Formula	Symmetry	Case	Theory	Result
Hf4ZrTi3O4	Cm	+1.6% biaxial strain in the (010) plane, other dimensions held	DFT (r2SCAN)	nearest-neighbor distance averaged over all atoms 2.248 Å; shortest O nearest-neighbour distance 2.179 Å; longest O–neighbour distance in the first coordination sphere 2.372 Å
BiSnCu$_{8}$Ba$_{4}$As$_{6}$	I$\bar{4}$2m, tetragonal	fixed Ba$_{4}$Ag$_{8}$SnBiAs$_{6}$ cell	DFT (r2SCAN)	nearest-neighbor distance averaged over all atoms 2.856 Å; mean first-shell distance at the Cu site 2.738 Å
La3Rh4Sn4	Immm	on the lattice of La3Rh4Ge4	DFT (r2SCAN)	nearest-neighbor distance averaged over all atoms 2.668 Å; mean first-shell distance at the Sn site 2.498 Å
LiCuPdLa	R3m, rhombohedral	under +1.2% shear between [11$\bar{2}$0] and [1$\bar{1}$00]	DFT (r2SCAN)	nearest-neighbor distance averaged over all atoms 2.663 Å; shortest Li nearest-neighbour distance 2.554 Å; longest Li–neighbour distance in the first coordination sphere 2.580 Å
Pt$_{6}$HfGe$_{6}$	P6/mmm, hexagonal	fixed HfCo$_{6}$Ge$_{6}$ cell	DFT (r2SCAN)	nearest-neighbor distance averaged over all atoms 2.414 Å; mean distance d$_{avg}$ of the 10 nearest atoms from the Pt site 2.485 Å
GeMg$_{4}$O$_{5}$	I4/mmm, tetragonal	fixed CdMg$_{4}$O$_{5}$ cell	DFT (r2SCAN)	nearest-neighbor distance averaged over all atoms 2.081 Å; mean distance d$_{avg}$ of the 6 nearest atoms from the Ge site 2.236 Å
Hf$_{3}$GeO	Cmcm, orthorhombic	under uniaxial strain of +2.4% in the [100] direction, other dimensions fixed	DFT (r2SCAN)	nearest-neighbor distance averaged over all atoms 2.374 Å; shortest Ge nearest-neighbour distance 2.718 Å; longest Ge–neighbour distance in the first coordination sphere 2.816 Å
BaO$_{4}$	P2/m, monoclinic	fixed SrO$_{4}$ cell	DFT (r2SCAN)	nearest-neighbor distance averaged over all atoms 1.604 Å; mean distance d$_{avg}$ of the 10 nearest atoms from the Ba site 2.601 Å
Cu$_{2}$SrO$_{3}$	Cmmm, orthorhombic	under uniaxial strain of +3% in the [001] direction, other dimensions fixed	DFT (r2SCAN)	nearest-neighbor distance averaged over all atoms 2.027 Å; shortest Cu nearest-neighbour distance 1.901 Å; longest Cu–neighbour distance in the first coordination sphere 1.967 Å
Al$_{2}$CuNi	Imm2, orthorhombic	(001) plane strained biaxially by +3%, remaining dimensions unchanged	DFT (r2SCAN)	nearest-neighbor distance averaged over all atoms 2.537 Å; shortest Al nearest-neighbour distance 2.531 Å; longest Al–neighbour distance in the first coordination sphere 2.828 Å
NbS2	P-6m2	+4.5% shear strain between [11-20] and [1-100]	r2SCAN+D3(BJ)	nearest-neighbor distance averaged over all atoms 2.455 Å; shortest S nearest-neighbour distance 2.453 Å; longest S–neighbour distance in the first coordination sphere 2.489 Å
CdAuHf$_{4}$C$_{2}$	P$\bar{6}$m2, hexagonal	fixed Hf$_{4}$AuZnC$_{2}$ cell	DFT (r2SCAN)	nearest-neighbor distance averaged over all atoms 2.428 Å; mean distance d$_{avg}$ of the 12 nearest atoms from the Cd site 3.159 Å
SbBS	R-3m	on the lattice of SbBSe	r2SCAN+rVV10	nearest-neighbor distance averaged over all atoms 2.407 Å; mean distance d$_{avg}$ of the 3 nearest atoms from the S site 2.604 Å
CuNi$_{2}$Ru$_{3}$	P4mm, tetragonal	(001) plane strained biaxially by -2.25%, remaining dimensions unchanged	DFT (r2SCAN)	nearest-neighbor distance averaged over all atoms 2.510 Å; shortest Ni nearest-neighbour distance 2.441 Å; longest Ni–neighbour distance in the first coordination sphere 2.574 Å
GaSCl	R3m, rhombohedral	fixed AlSCl cell	HSE06+D3	nearest-neighbor distance averaged over all atoms 2.184 Å; mean distance d$_{avg}$ of the 4 nearest atoms from the Ga site 2.266 Å
Sn$_{4}$Pd$_{2}$Ni	Cm, monoclinic	(010) plane strained biaxially by -4.5%, remaining dimensions unchanged	DFT (r2SCAN)	nearest-neighbor distance averaged over all atoms 2.605 Å; shortest Ni nearest-neighbour distance 2.595 Å; longest Ni–neighbour distance in the first coordination sphere 2.729 Å
Hf$_{4}$MgN$_{5}$	I4/m, tetragonal	under uniaxial strain of +1.5% in the [001] direction, other dimensions fixed	DFT (r2SCAN)	nearest-neighbor distance averaged over all atoms 2.224 Å; shortest Mg nearest-neighbour distance 2.223 Å; longest Mg–neighbour distance in the first coordination sphere 2.268 Å
Pt$_{3}$Fe$_{2}$Mn$_{5}$	P4/mmm, tetragonal	fixed Mn$_{5}$Fe$_{2}$Ni$_{3}$ cell	DFT (PBEsol)	nearest-neighbor distance averaged over all atoms 2.417 Å; mean distance d$_{avg}$ of the 14 nearest atoms from the Pt site 2.664 Å
Hf$_{3}$S$_{5}$Se	Cm, monoclinic	under +0.75% shear between [010] and [100]	HSE06+D3	nearest-neighbor distance averaged over all atoms 2.538 Å; shortest Hf nearest-neighbour distance 2.520 Å; longest Hf–neighbour distance in the first coordination sphere 2.661 Å
Hg2CuTi-type CoMn$_{2}$Ge	-	(001) plane strained biaxially by -2.25%, remaining dimensions unchanged	DFT (PBEsol)	nearest-neighbor distance averaged over all atoms 2.409 Å; shortest Co nearest-neighbour distance 2.409 Å; longest Co–neighbour distance in the first coordination sphere 2.409 Å
MgPb$_{2}$Si$_{2}$O$_{7}$	P$\bar{4}$2$_{1}$m, tetragonal	fixed Ca$_{2}$MgSi$_{2}$O$_{7}$ cell	DFT (PBEsol)	nearest-neighbor distance averaged over all atoms 1.747 Å; mean distance d$_{avg}$ of the 8 nearest atoms from the Pb site 2.617 Å
CuVTe$_{2}$	P2$_{1}$/m, monoclinic	moments aligned ↑↑↓↓	DFT (PBEsol)	nearest-neighbor distance averaged over all atoms 2.592 Å
Rb$_{2}$Tl$_{2}$TeSe	C2/c, monoclinic	fixed Cs$_{2}$Rb$_{2}$TeSe cell	DFT (PBEsol)	nearest-neighbor distance averaged over all atoms 3.549 Å; mean distance d$_{avg}$ of the 10 nearest atoms from the Tl site 3.923 Å
Au$_{4}$ScCa$_{3}$	P4/mmm, tetragonal	(001) plane strained biaxially by -4.5%, remaining dimensions unchanged	DFT (r2SCAN)	nearest-neighbor distance averaged over all atoms 2.949 Å; shortest Au nearest-neighbour distance 2.840 Å; longest Au–neighbour distance in the first coordination sphere 3.095 Å
Sr4In3AuN4	I4mm	+1.5% biaxial strain in the (001) plane, other dimensions held	DFT (r2SCAN)	nearest-neighbor distance averaged over all atoms 2.245 Å; shortest Au nearest-neighbour distance 2.095 Å; longest Au–neighbour distance in the first coordination sphere 2.095 Å
ordered Sn$_{0.375}$Ge$_{0.3125}$Si$_{0.3125}$	P3m1, trigonal	(0001) plane strained biaxially by +2%, remaining dimensions unchanged	DFT (r2SCAN)	nearest-neighbor distance averaged over all atoms 2.559 Å; shortest Si nearest-neighbour distance 2.388 Å; longest Si–neighbour distance in the first coordination sphere 2.640 Å
C$_{4}$H$_{8}$N$_{10}$O$_{8}$	P$\bar{1}$, triclinic	(010) plane strained biaxially by +1.6%, remaining dimensions unchanged	r2SCAN+D3(BJ)	nearest-neighbor distance averaged over all atoms 1.198 Å; shortest C nearest-neighbour distance 1.313 Å; longest C–neighbour distance in the first coordination sphere 1.446 Å
Pb$_{2}$TiCaO$_{6}$	F$\bar{4}$3m, cubic	fixed CaZrPb$_{2}$O$_{6}$ cell	hybrid DFT (HSE06)	nearest-neighbor distance averaged over all atoms 2.197 Å; mean distance d$_{avg}$ of the 6 nearest atoms from the Ti site 1.987 Å
Ti2InN	R3m	-4.5% biaxial strain in the (11-20) plane, other dimensions held	DFT (r2SCAN)	nearest-neighbor distance averaged over all atoms 2.229 Å; shortest In nearest-neighbour distance 2.842 Å; longest In–neighbour distance in the first coordination sphere 3.064 Å
cotunnite-type cadmium fluoride	-	fixed CaF$_{2}$ cell	DFT (r2SCAN)	nearest-neighbor distance averaged over all atoms 2.296 Å; mean distance d$_{avg}$ of the 7 nearest atoms from the Cd site 2.338 Å
BiSn$_{3}$Cu$_{4}$Ba$_{2}$	P$\bar{4}$m2, tetragonal	(100) plane strained biaxially by +2%, remaining dimensions unchanged	DFT (r2SCAN)	nearest-neighbor distance averaged over all atoms 2.890 Å; shortest Ba nearest-neighbour distance 3.530 Å; longest Ba–neighbour distance in the first coordination sphere 3.938 Å
Cu$_{4}$AgIr$_{3}$	Cm, monoclinic	(001) plane strained biaxially by +1%, remaining dimensions unchanged	DFT (r2SCAN)	nearest-neighbor distance averaged over all atoms 2.607 Å; shortest Cu nearest-neighbour distance 2.604 Å; longest Cu–neighbour distance in the first coordination sphere 2.838 Å